We ran ωB97M-V//ωB97X-D3(BJ) on the gas-phase dissociative electron attachment e⁻ + Hf(NH2)(NMe2)3 → Hf(NH2)(NMe2)2 + NMe2⁻ (remark: not checked against measurements) and found that its 0 K thermochemical threshold energy is 3.64 eV. We ran PBE0-D3(BJ)//ωB97X-D3(BJ) on the gas-phase dissociative ionization e⁻ + AlCl(OH2) → AlCl + H2O⁺ + 2 e⁻ (remark: not checked against measurements) and found that its 0 K thermochemical threshold energy is 12.74 eV. When e + SnBrI₃ → I + SnBrI₂+ + 2e (dissociative ionization, gas phase) is calculated with PBE0-D3(BJ)//ωB97X-D3(BJ) (remark: not checked against measurements), the 0 K thermochemical threshold energy is 10.16 eV. We ran B2GP-PLYP-D3(BJ)//ωB97X-D3(BJ) on the gas-phase dissociative ionization e⁻ + MgHEt → MgH + C2H5⁺ + 2 e⁻ (remark: not checked against measurements) and found that its 0 K thermochemical threshold energy is 10.43 eV. We ran CCSD(T)//ωB97X-D3(BJ) on the formation of the BBr⁺/I⁻ ion pair in electron collisions with free BBrI molecules (remark: not checked against measurements) and found that its 0 K thermochemical threshold energy is 8.59 eV. We ran PBE0-D3(BJ)//ωB97X-D3(BJ) on the dissociative (e,2e) reaction of gas-phase WCl₅(OH₂) leading to neutral WCl₄(OH₂) and the Cl⁺ ion (remark: not checked against measurements) and found that its 0 K thermochemical threshold energy is 15.68 eV. When the gas-phase dissociative electron attachment e⁻ + Rh(MeCp)(CO) → Rh(CO)⁻ + MeCp is calculated with ωB97M-V//ωB97X-D3(BJ) (remark: not checked against measurements; a ground state's spin is unsure), the 0 K thermochemical threshold energy is 1.98 eV. We ran r2SCAN-D4//ωB97X-D3(BJ) on the gas-phase dissociative ionization e⁻ + ZrCl4(SMe2) → ZrCl4⁺ + Me2S + 2 e⁻ (remark: not checked against measurements) and found that its 0 K thermochemical threshold energy is 11.82 eV. When dissociative electron attachment to gas-phase CFCl₂Br yielding Br⁻ and CFCl₂ is calculated with ωB97M-V//ωB97X-D3(BJ) (remark: not checked against measurements), the 0 K thermochemical threshold energy is -0.75 eV. We ran PBE0-D3(BJ)//ωB97X-D3(BJ) on the formation of the TaCl₃I⁺/Cl⁻ ion pair in electron collisions with free TaCl₄I molecules (remark: not checked against measurements) and found that its 0 K thermochemical threshold energy is 7.05 eV. When dissociative electron ionisation of isolated FeF(CO) (products: FeF, CO⁺, 2 e⁻) is calculated with ωB97M-V//ωB97X-D3(BJ) (remark: not checked against measurements; a ground state's spin is unsure), the 0 K thermochemical threshold energy is 15.43 eV. We ran r2SCAN-D4//ωB97X-D3(BJ) on the gas-phase dissociative electron attachment e⁻ + HfCp2Br2 → HfCpBr2 + Cp⁻ (remark: not checked against measurements) and found that its 0 K thermochemical threshold energy is 2.03 eV. We ran r2SCAN-D4//ωB97X-D3(BJ) on the reaction B(CF₃)(g) + e⁻ → B⁻(g) + CF₃(g) (remark: not checked against measurements) and found that its 0 K thermochemical threshold energy is 2.47 eV. We ran ωB97M-V//ωB97X-D3(BJ) on InCl₃⁺ + InCl₃⁻ pair formation from an isolated [InCl₃]2 molecule under electron impact (remark: not checked against measurements) and found that its 0 K thermochemical threshold energy is 9.89 eV. When the dissociative (e,2e) reaction of gas-phase HfCl(NH₃) leading to neutral Hf(NH₃) and the Cl⁺ ion is calculated with PBE0-D3(BJ)//ωB97X-D3(BJ) (remark: not checked against measurements), the 0 K thermochemical threshold energy is 18.50 eV. When the gas-phase dissociative electron attachment e⁻ + IrH(CO)2 → IrH(CO)⁻ + CO is calculated with CCSD(T)//ωB97X-D3(BJ) (remark: not checked against measurements; includes a large, rough spin-orbit shift), the 0 K thermochemical threshold energy is -0.06 eV.